First-principles data

At the Stillinger-Weber (force field) level, HgZnSeTe (#160) (-1.2% biaxial strain in the (0001) plane) shows an average volume per atom of 27.8 A^3/atom.